First-principles data

Compound  Symmetry  Method  Result
Cs2LiCdBr5  No. 36  r2SCAN+rVV10  average Cs Bader charge 0.84 e; average Li Bader charge 0.90 e; average Cd Bader charge 1.09 e; average Br Bader charge -0.73 e
Zr4NbN4  No. 87  DFT-r2SCAN  average Zr Bader charge 1.78 e; average Nb Bader charge 0.62 e; average N Bader charge -1.94 e
Gd2Ge2O7  C2/m  DFT-r2SCAN  average Gd Bader charge 2.23 e; average Ge Bader charge 2.51 e; average O Bader charge -1.36 e
Ba4PuN5  No. 79  DFT-r2SCAN  average Ba Bader charge 1.35 e; average Pu Bader charge 2.13 e; average N Bader charge -1.51 e
Sr3Ni2P3  Cmcm  DFT-r2SCAN  average Sr Bader charge 1.36 e; average Ni Bader charge -0.28 e; average P Bader charge -1.17 e
La2GeS5  No. 14  DFT-r2SCAN  average La Bader charge 1.96 e; average Ge Bader charge 1.43 e; average S Bader charge -1.07 e
ZrPt2Au  I-4m2  DFT-r2SCAN  average Zr Bader charge 1.92 e; average Pt Bader charge -0.72 e; average Au Bader charge -0.49 e
Rb2UBr2Cl4  No. 12  r2SCAN+U  average Rb Bader charge 0.89 e; average U Bader charge 2.36 e; average Br Bader charge -0.68 e; average Cl Bader charge -0.70 e
Ti5VIr2  No. 115  DFT-r2SCAN  average Ti Bader charge 1.04 e; average V Bader charge 0.47 e; average Ir Bader charge -2.84 e
Ni14RhAu  No. 38  DFT-r2SCAN  average Ni Bader charge 0.06 e; average Rh Bader charge -0.26 e; average Au Bader charge -0.53 e
Sr2PdAl4Si3  No. 115  DFT-r2SCAN  average Sr Bader charge 1.34 e; average Pd Bader charge -1.89 e; average Al Bader charge 1.49 e; average Si Bader charge -2.26 e
LiBeH3  P-1  DFT-r2SCAN  average Li Bader charge 0.89 e; average Be Bader charge 1.64 e; average H Bader charge -0.85 e